low-density amorphous InGaZnO<sub>4</sub> (5.24 g/cm³), O atom (bonded to 2 Ga and 1 Zn; 3.92 Å from the defect) at interstitial H (charge -1; as H on metal; nearest metals Zn at 1.7 Å, Zn at 1.8 Å, Zn at 3.5 Å, Ga at 3.6 Å and In at 3.7 Å) / HSE06 on r²SCAN geometries (remark: such values missed their lab check; a learned potential made the glass; usually not the lowest form at this charge; includes a lasting rearrangement of the glass) / ¹⁷O quadrupolar coupling constant C_Q: 4.37 MHz